{"compound": "monoclinic ZrO2", "system": "defect pair of F on the O site and Si on the Zr site, charge 0, spin 1/2, on the O site with 4 Zr at a mean 2.21 Å, about C1 symmetry, nucleus: O with 1 Si at 1.66 Å and 2 Zr at 2.13 to 2.22 Å, 1.66 Å from the atom with the most spin", "method": "HSE", "remark": "this charge is never the stable one", "¹⁷O HFC principal value A_ii (lowest in magnitude) [MHz]": -52.5, "¹⁷O A-tensor eigenvalue of intermediate magnitude [MHz]": -54.0, "¹⁷O HFC principal value A_ii (greatest in magnitude) [MHz]": -79.3, "core spin-polarisation contribution to A_iso(¹⁷O) [MHz]": 5.49}
{"compound": "alpha-Al2O3", "space_group": "R-3c", "system": "defect pair of Y on the Al site and an O self-interstitial, charge +2, spin 1, about C1 symmetry, nucleus: O with 4 Al at 1.87 to 1.99 Å, 2.48 Å from the atom with the most spin", "method": "HSE", "¹⁷O HFC principal value A_ii (lowest in magnitude) [MHz]": 0.90, "¹⁷O A-tensor eigenvalue of intermediate magnitude [MHz]": 0.98, "¹⁷O HFC principal value A_ii (greatest in magnitude) [MHz]": -15.9, "core spin-polarisation contribution to A_iso(¹⁷O) [MHz]": 4.58}
{"compound": "HfO2", "space_group": "Pca21", "system": "W on Hf's site, charge -3, spin 1/2, about C1 symmetry, nucleus: O with 1 W at 2.03 Å and 3 Hf at 2.04 to 2.86 Å, 2.03 Å from the atom with the most spin", "method": "HSE", "remark": "the electron may be partly the host's own", "¹⁷O HFC principal value A_ii (lowest in magnitude) [MHz]": 6.33, "¹⁷O A-tensor eigenvalue of intermediate magnitude [MHz]": 9.69, "¹⁷O HFC principal value A_ii (greatest in magnitude) [MHz]": -12.5, "core spin-polarisation contribution to A_iso(¹⁷O) [MHz]": 3.55}
{"compound": "ordered Hf0.5Zr0.5O2", "space_group": "Pc", "system": "defect pair of Mg on the Hf site and a vacant O site, polar orthorhombic phase, Hf and Zr in alternate (001) planes, charge +1, spin 1/2, on the O site with 2 Hf and 1 Zr at a mean 2.11 Å, about C1 symmetry, nucleus: O with 2 Hf at 2.15 to 2.22 Å and 2 Zr at 2.20 to 2.22 Å, 2.73 Å from the atom with the most spin", "method": "HSE", "remark": "this charge is never the stable one", "¹⁷O HFC principal value A_ii (lowest in magnitude) [MHz]": 0.83, "¹⁷O A-tensor eigenvalue of intermediate magnitude [MHz]": 0.84, "¹⁷O HFC principal value A_ii (greatest in magnitude) [MHz]": -10.7, "core spin-polarisation contribution to A_iso(¹⁷O) [MHz]": 2.90}
{"compound": "low quartz (SiO2)", "system": "defect pair of S on the O site and Zr on the Si site, charge +1, spin 1/2, about C1 symmetry, nucleus: O with 1 Si at 1.61 Å and 1 Zr at 1.94 Å, 2.82 Å from the atom with the most spin", "method": "HSE", "¹⁷O HFC principal value A_ii (lowest in magnitude) [MHz]": -9.32, "¹⁷O A-tensor eigenvalue of intermediate magnitude [MHz]": -9.55, "¹⁷O HFC principal value A_ii (greatest in magnitude) [MHz]": -25.3, "core spin-polarisation contribution to A_iso(¹⁷O) [MHz]": 4.08}